compound; system; theory; remark; average O-W bond length to the surface [Å]; average Bader partial charge of the largest surface-bound fragment of a molecule [e]; change in cell dipole moment relative to the uninhibited surface, positive with the positive end outward [e Å]
clean tungsten (110) surface; full inhibitor layer of butyltrihydroxysilane (bound by Si(nBu)(OH)3 → SiC4H11O3* + ½ H2), 1.48 nm² supercell, coverage of 5.4 molecules/nm²; r2SCAN+rVV10; "its electronic state is in doubt; some protons have moved"; 2.23; -0.69; 1.97